Computed values

PBE run on 2H AlCu3 martensite finished: formation energy per atom = -0.2 eV/atom; vs lab value: AlCu3 (phase not stated): formation enthalpy = -16.8 kcal/mol, or -0.182 eV/atom (298 K)
HSE06 run on B3 BeS, As_S, with 6.25% arsenic finished: calculated maximum gap around the Fermi energy = 3.003 eV, calculated energy gap between occupied and unoccupied states = 0.000 eV, maximum spin magnetic moment on a single atom = 0.175 Bohr magnetons; vs lab value: undoped BeS (F-43m): band gap = 5.5 eV
PBEsol run on FeCu [P4/mmm] (remark: doubtful) finished: (ρλ)_avg over directions = 5.801 10⁻¹⁶ Ω m², basal-plane ρλ = 5.231 10⁻¹⁶ Ω m²
r2SCAN run on NiRuSi2 [Pmn21], (100) slab, t_film = 6.0 Å finished: surface energy γ = 2.1 J/m2
SevenNet-0 (machine-learned potential) run on ordered In1.25Ga0.75O3 [P1] finished: formation energy per atom = -1.6 eV/atom
PBEsol run on Ga4Ba7As9 [Pmmn], V_As⁰ (site 5 of 5), supercell size: 40 atoms finished: average DOS within approximately ±0.4 eV of the Fermi level = 0.121 states/eV per atom
r2SCAN run on TiSnS3Se [P3m1], neutral S vacancy (site 2 of 3), 24-atom cell, from the pure elements (remark: doubtful: it includes the strain energy of another functional's geometry) finished: ΔEf = 2.8 eV
PBEsol run on ordered Zn0.5Cd0.5Se [R3m] finished: unit-cell edge length a = 4.132 angstrom, c-axis length = 20.45 angstrom
r2SCAN+D3(BJ)-ATM run on Ga5In3Te2Se2S4 [P3m1] finished: volume per atom = 26 Å3/atom
PET-OMat-S (machine-learned potential) run on Be2CdZnTe3Se [Cm] finished: volume per atom = 26 Å3/atom
SevenNet-0 (machine-learned potential) run on ZrSnO4 [I41/amd] finished: formation energy per atom = -2.3 eV/atom
LDA run on AlBP2 [P-4m2] (remark: doubtful) finished: static dielectric constant ε0 = 11